DFT results

At the r²SCAN level, AlNiCoV (F4̄3m) shows a magnetisation of 0.73 T and a spin polarisation at Fermi level of 96 %.
At the r²SCAN level, Cu₃GeF₈ (C222) shows a magnetisation of 0.072 T and a spin polarisation at Fermi level of -100 %.
According to r²SCAN, In₉Au₄Y₁₁ (Cmmm) has a magnetisation of 0.006 T and a spin polarisation at Fermi level of -3 %.
According to r²SCAN+rVV10, RbHgNpTe3 (Cmcm) has a magnetisation of 0.22 T.
At the r²SCAN level, Ni₁₅Fe₄Ge (P4/mmm) shows a magnetisation of 1.19 T and a spin polarisation at Fermi level of -52 %.
At the r²SCAN+rVV10 level, PdLa₇Cl₁₂ (P1̄) shows a magnetisation of 0.059 T.
At the r²SCAN+U level, Rb2LiNpCl6 (C2/m) shows a magnetisation of 0.16 T.
According to r²SCAN, CaSr₁₀ (C2/m) has a magnetisation of 0.041 T and a spin polarisation at Fermi level of -7 %.
According to r²SCAN+rVV10, V₂Te₃Se (C2/m) has a magnetisation of 0.21 T and a spin polarisation at Fermi level of 55 %.
According to r²SCAN, PdCo (Cmmm) has a magnetisation of 1.07 T and a spin polarisation at Fermi level of -74 %. As measured, PdCo (Fm-3m) has a saturation moment per atom of 1.16 μB (extrapolated to 0 K and infinite field, magnetic induction).
According to r²SCAN, FeTiSi (Pnma) has a magnetisation of 0.58 T and a spin polarisation at Fermi level of -48 %.
According to r²SCAN, IrAgCsF₆ (C2) has a magnetisation of 0.061 T.
According to r²SCAN+U, NpIn₂RbCl₆ (R3) has a magnetisation of 0.13 T.
At the r²SCAN level, Cu₂YCeSi₂ (P3̄m1) shows a magnetisation of 0.11 T and a spin polarisation at Fermi level of 50 %.
At the r²SCAN level, PtRh₆Ni₂ (C2/m) shows a magnetisation of 0.41 T and a spin polarisation at Fermi level of -1 %.
At the r²SCAN level, Co₈NbHf₃ (R3m) shows a magnetisation of 0.67 T and a spin polarisation at Fermi level of 29 %.
At the r²SCAN level, PdY₄Si₃ (Pmm2) shows a magnetisation of 0.017 T and a spin polarisation at Fermi level of 6 %.
According to r²SCAN, Cr₂MnNa₃Se₆ (C2/m) has a magnetisation of 0.46 T and a spin polarisation at Fermi level of 100 %.
At the r²SCAN level, Ni₂Co (I4/mmm) shows a magnetisation of 1.20 T and a spin polarisation at Fermi level of -64 %.
At the r²SCAN level, Be₂K₃F₈ (R3̄m) shows a magnetisation of 0.064 T and a spin polarisation at Fermi level of -100 %.
At the r²SCAN+rVV10 level, Ti₉Te₁₆ (P2/m) shows a magnetisation of 0.025 T and a spin polarisation at Fermi level of 20 %.
According to r²SCAN+rVV10, Pu₂MgKCl₈ (P2/m) has a magnetisation of 0.38 T and a spin polarisation at Fermi level of 100 %.
According to r²SCAN+rVV10, EuSr₂Na₃Sb₂As (Amm2) has a magnetisation of 0.31 T.
According to r²SCAN, NiCoSr (Imma) has a magnetisation of 0.38 T and a spin polarisation at Fermi level of -44 %.